Computed values

Q: What does r²SCAN give for a Ga atom (neighbours O at 1.79, 1.85, 1.85 and 1.91 Å; nearest metal Ga at 3.13 Å; 4.39 Å from the defect) at an O vacancy (charge +1; the missing O was bonded to 1 In and 2 Ga; nearest metals Ga at 1.7 Å, In at 1.8 Å, Ga at 2.5 Å, Zn at 3.4 Å and In at 3.4 Å) in low-density a-InGaZnO4 model with ρ = 5.53 g·cm⁻³ (remark: not checked against measurements; a learned potential made the glass; this method's Ga and In couplings were 30 to 70% too small in two measured radicals; the isotropic part lacks core polarization; this form is never the stable one in HSE06)?
A: The ⁶⁹Ga Fermi-contact hyperfine constant is 57.2 MHz, the smallest-magnitude principal value of the ⁶⁹Ga hyperfine tensor is 54.2 MHz, the principal ⁶⁹Ga HFCC (middle in magnitude) is 54.7 MHz and the largest-magnitude ⁶⁹Ga A-tensor principal component is 62.6 MHz.

Task: estimate the r²SCAN result for a Ga atom (neighbours O at 1.88, 1.88, 1.96 and 2.34 Å; H at 1.55 Å; nearest metal Ga at 2.99 Å; 1.55 Å from the defect) at an O vacancy holding one H (charge 0; as H on metal; the missing O was bonded to 3 Ga; nearest metals Ga at 1.7 Å, Ga at 1.9 Å, Ga at 2.5 Å, Ga at 3.3 Å and Ga at 3.3 Å) in amorphous Ga2O3 (remark: not checked against measurements; a learned potential made the glass; this method's Ga and In couplings were 30 to 70% too small in two measured radicals; the isotropic part lacks core polarization; this form is never the stable one in HSE06).
Answer: ⁶⁹Ga Fermi-contact hyperfine constant 346 MHz, smallest-magnitude principal value of the ⁶⁹Ga hyperfine tensor 331 MHz, principal ⁶⁹Ga HFCC (middle in magnitude) 332 MHz and largest-magnitude ⁶⁹Ga A-tensor principal component 374 MHz

Task: estimate the HSE06 on r2SCAN geometries result for a Ga atom (neighbours O at 1.84, 1.88, 1.90, 2.09 and 2.10 Å; nearest metal Zn at 3.04 Å; 4.66 Å from the defect) at an O vacancy holding one H (charge 0; as H on metal; the missing O was bonded to 1 In and 2 Ga; nearest metals Ga at 1.6 Å, Ga at 1.9 Å, In at 2.5 Å, Zn at 3.3 Å and In at 3.5 Å) in amorphous In-Ga-Zn-O (In:Ga:Zn = 1:3:2) (remark: not checked against measurements; a learned potential made the glass; it may ionize in a larger cell; this method's Ga and In couplings were 30 to 70% too small in two measured radicals; the isotropic part lacks core polarization; this form is never the stable one in HSE06).
Answer: ⁶⁹Ga Fermi-contact hyperfine constant 80.5 MHz, smallest-magnitude principal value of the ⁶⁹Ga hyperfine tensor 77.5 MHz, principal ⁶⁹Ga HFCC (middle in magnitude) 77.7 MHz and largest-magnitude ⁶⁹Ga A-tensor principal component 86.1 MHz

Task: estimate the HSE06 on r2SCAN geometries result for a Ga atom (neighbours O at 1.83, 1.84 and 1.85 Å; H at 1.86 Å; nearest metal Ga at 2.92 Å; 1.81 Å from the defect) at an O vacancy holding one H (charge 0; as H on metal; the missing O was bonded to 3 Ga; nearest metals Ga at 1.8 Å, Ga at 1.9 Å, Ga at 2.3 Å, Ga at 2.9 Å and Ga at 3.3 Å) in amorphous GaZnO_x (Ga/Zn = 5/1) (remark: not checked against measurements; a learned potential made the glass; this method's Ga and In couplings were 30 to 70% too small in two measured radicals; the isotropic part lacks core polarization; this form is never the stable one in HSE06).
Answer: ⁶⁹Ga Fermi-contact hyperfine constant 604 MHz, smallest-magnitude principal value of the ⁶⁹Ga hyperfine tensor 561 MHz, principal ⁶⁹Ga HFCC (middle in magnitude) 564 MHz and largest-magnitude ⁶⁹Ga A-tensor principal component 687 MHz

Task: estimate the LAK on r2SCAN geometries result for a Ga atom (neighbours O at 1.86, 1.89, 1.91, 1.91 and 2.29 Å; nearest metal Ga at 2.83 Å; 4.52 Å from the defect) at an O vacancy (charge +1; the missing O was bonded to 2 Ga and 1 Zn; nearest metals Zn at 1.9 Å, Ga at 1.9 Å, Ga at 2.5 Å, Ga at 3.1 Å and Ga at 3.2 Å) in amorphous GaZnO_x (Ga/Zn = 2/1) (remark: not checked against measurements; a learned potential made the glass; the isotropic part lacks core polarization; this form is never the stable one in HSE06).
Answer: ⁶⁹Ga Fermi-contact hyperfine constant 45.8 MHz, smallest-magnitude principal value of the ⁶⁹Ga hyperfine tensor 43.8 MHz, principal ⁶⁹Ga HFCC (middle in magnitude) 44.2 MHz and largest-magnitude ⁶⁹Ga A-tensor principal component 49.5 MHz

Q: What does r²SCAN give for a Ga atom (neighbours O at 1.90, 1.92 and 1.92 Å; nearest metal Ga at 3.11 Å; 1.74 Å from the defect) with the most spin in its sphere at an O vacancy (charge +1; the missing O was bonded to 3 Ga; nearest metals Ga at 1.7 Å, Ga at 2.7 Å, Ga at 2.7 Å, Ga at 3.2 Å and Ga at 3.3 Å) in amorphous InGaO_x (In/Ga = 1/5) (remark: not checked against measurements; a learned potential made the glass; this method's Ga and In couplings were 30 to 70% too small in two measured radicals; the isotropic part lacks core polarization; this form is never the stable one in HSE06)?
A: The ⁶⁹Ga Fermi-contact hyperfine constant is 3987 MHz, the smallest-magnitude principal value of the ⁶⁹Ga hyperfine tensor is 3916 MHz, the principal ⁶⁹Ga HFCC (middle in magnitude) is 3919 MHz and the largest-magnitude ⁶⁹Ga A-tensor principal component is 4126 MHz.

Task: estimate the HSE06 on r2SCAN geometries result for a Ga atom (neighbours O at 1.81, 1.84, 1.88 and 1.90 Å; nearest metal Zn at 3.03 Å; 4.19 Å from the defect) at an O vacancy (charge +1; the missing O was bonded to 2 Ga and 1 Zn; nearest metals Ga at 1.6 Å, Ga at 1.8 Å, Zn at 2.5 Å, Ga at 3.0 Å and Zn at 3.3 Å) in amorphous GaZnO_x (Ga/Zn = 1/1) (remark: not checked against measurements; a learned potential made the glass; this method's Ga and In couplings were 30 to 70% too small in two measured radicals; the isotropic part lacks core polarization; this form is never the stable one in HSE06).
Answer: ⁶⁹Ga Fermi-contact hyperfine constant 66.5 MHz, smallest-magnitude principal value of the ⁶⁹Ga hyperfine tensor 62.0 MHz, principal ⁶⁹Ga HFCC (middle in magnitude) 62.4 MHz and largest-magnitude ⁶⁹Ga A-tensor principal component 75.2 MHz

Q: What does r²SCAN give for a Ga atom (neighbours O at 1.87, 1.89 and 1.91 Å; nearest metal Ga at 3.12 Å; 1.83 Å from the defect) with the most spin in its sphere at an O vacancy (charge +1; the missing O was bonded to 2 In and 2 Ga; nearest metals Ga at 1.8 Å, Ga at 2.1 Å, In at 2.2 Å, In at 2.5 Å and Zn at 3.3 Å) in amorphous In-Ga-Zn-O (In:Ga:Zn = 2:3:1) (remark: not checked against measurements; a learned potential made the glass; this method's Ga and In couplings were 30 to 70% too small in two measured radicals; the isotropic part lacks core polarization; this form is never the stable one in HSE06)?
A: The ⁶⁹Ga Fermi-contact hyperfine constant is 2271 MHz, the smallest-magnitude principal value of the ⁶⁹Ga hyperfine tensor is 2213 MHz, the principal ⁶⁹Ga HFCC (middle in magnitude) is 2217 MHz and the largest-magnitude ⁶⁹Ga A-tensor principal component is 2382 MHz.

Task: estimate the HSE06 on r2SCAN geometries result for a Ga atom (neighbours O at 1.80, 1.83 and 1.87 Å; nearest metal Zn at 3.13 Å; 1.9 Å from the defect) with the most spin in its sphere at an O vacancy (charge +1; the missing O was bonded to 3 In and 1 Ga; nearest metals Ga at 1.9 Å, In at 2.3 Å, In at 2.5 Å, In at 2.8 Å and In at 3.5 Å) in amorphous In-Ga-Zn oxide (In:Ga:Zn = 10:1:1) (remark: not checked against measurements; a learned potential made the glass; this method's Ga and In couplings were 30 to 70% too small in two measured radicals; the isotropic part lacks core polarization; this form is never the stable one in HSE06).
Answer: ⁶⁹Ga Fermi-contact hyperfine constant 1307 MHz, smallest-magnitude principal value of the ⁶⁹Ga hyperfine tensor 1245 MHz, principal ⁶⁹Ga HFCC (middle in magnitude) 1247 MHz and largest-magnitude ⁶⁹Ga A-tensor principal component 1429 MHz

Task: estimate the HSE06 on r2SCAN geometries result for a Ga atom (neighbours O at 1.84, 1.85, 1.86 and 1.90 Å; nearest metal Ga at 3.13 Å; 3.4 Å from the defect) at interstitial H (charge 0; as a hydroxyl; nearest metals Ga at 2.1 Å, Ga at 2.4 Å, Zn at 2.4 Å, Ga at 2.6 Å and Ga at 3.3 Å) in amorphous In-Ga-Zn-O (In:Ga:Zn = 1:4:1) (remark: not checked against measurements; a learned potential made the glass; it may ionize in a larger cell; this method's Ga and In couplings were 30 to 70% too small in two measured radicals; the isotropic part lacks core polarization; this form is never the stable one in HSE06).
Answer: ⁶⁹Ga Fermi-contact hyperfine constant 33.3 MHz, smallest-magnitude principal value of the ⁶⁹Ga hyperfine tensor 32.5 MHz, principal ⁶⁹Ga HFCC (middle in magnitude) 33.0 MHz and largest-magnitude ⁶⁹Ga A-tensor principal component 34.4 MHz

Task: estimate the LAK on r2SCAN geometries result for a Ga atom (neighbours O at 1.84, 1.85 and 1.88 Å; nearest metal Zn at 2.83 Å; 1.7 Å from the defect) with the most spin in its sphere at an O vacancy holding one H (charge 0; as H on metal; the missing O was bonded to 1 Ga and 3 Zn; nearest metals Ga at 1.7 Å, Zn at 2.0 Å, Zn at 2.0 Å, Zn at 2.2 Å and Zn at 3.1 Å) in amorphous GaZnO_x (Ga/Zn = 1/5) (remark: not checked against measurements; a learned potential made the glass; the isotropic part lacks core polarization; this form is never the stable one in HSE06).
Answer: ⁶⁹Ga Fermi-contact hyperfine constant 1603 MHz, smallest-magnitude principal value of the ⁶⁹Ga hyperfine tensor 1531 MHz, principal ⁶⁹Ga HFCC (middle in magnitude) 1534 MHz and largest-magnitude ⁶⁹Ga A-tensor principal component 1742 MHz

Task: estimate the LAK on r2SCAN geometries result for a Ga atom (neighbours O at 1.88, 1.92, 1.96, 1.97 and 1.98 Å; nearest metal Ga at 2.87 Å; 4.31 Å from the defect) at an O vacancy (charge +1; the missing O was bonded to 3 In; nearest metals In at 2.0 Å, In at 2.2 Å, In at 2.8 Å, Ga at 3.3 Å and Ga at 3.9 Å) in amorphous In-Ga-Zn-O (In:Ga:Zn = 1:2:1) (remark: not checked against measurements; a learned potential made the glass; the isotropic part lacks core polarization; this form is never the stable one in HSE06).
Answer: ⁶⁹Ga Fermi-contact hyperfine constant 73.7 MHz, smallest-magnitude principal value of the ⁶⁹Ga hyperfine tensor 72.2 MHz, principal ⁶⁹Ga HFCC (middle in magnitude) 73.2 MHz and largest-magnitude ⁶⁹Ga A-tensor principal component 75.9 MHz

Q: What does HSE06 on r2SCAN geometries give for a Ga atom (neighbours O at 1.87, 1.96, 2.00 and 2.21 Å; nearest metal Zn at 2.86 Å; 1.7 Å from the defect) with the most spin in its sphere at an O vacancy (charge +1; the missing O was bonded to 1 Ga and 2 Zn; nearest metals Ga at 1.7 Å, Zn at 1.9 Å, Zn at 2.3 Å, Ga at 3.0 Å and Ga at 3.5 Å) in amorphous GaZnO_x (Ga/Zn = 1/2) (remark: not checked against measurements; a learned potential made the glass; this method's Ga and In couplings were 30 to 70% too small in two measured radicals; the isotropic part lacks core polarization; this form is never the stable one in HSE06)?
A: The ⁶⁹Ga Fermi-contact hyperfine constant is 2104 MHz, the smallest-magnitude principal value of the ⁶⁹Ga hyperfine tensor is 2048 MHz, the principal ⁶⁹Ga HFCC (middle in magnitude) is 2050 MHz and the largest-magnitude ⁶⁹Ga A-tensor principal component is 2213 MHz.

Task: estimate the HSE06 on r2SCAN geometries result for a Ga atom (neighbours O at 1.83, 1.90, 2.01, 2.03 and 2.07 Å; nearest metal Ga at 2.98 Å; 2.09 Å from the defect) at an O vacancy (charge +1; the missing O was bonded to 1 In and 3 Ga; nearest metals Ga at 2.1 Å, In at 2.1 Å, Ga at 2.2 Å, Ga at 2.4 Å and Ga at 3.2 Å) in amorphous InGaO_x (In/Ga = 1/2) (remark: not checked against measurements; a learned potential made the glass; it may ionize in a larger cell; this method's Ga and In couplings were 30 to 70% too small in two measured radicals; the isotropic part lacks core polarization; this form is never the stable one in HSE06).
Answer: ⁶⁹Ga Fermi-contact hyperfine constant 136 MHz, smallest-magnitude principal value of the ⁶⁹Ga hyperfine tensor 130 MHz, principal ⁶⁹Ga HFCC (middle in magnitude) 131 MHz and largest-magnitude ⁶⁹Ga A-tensor principal component 146 MHz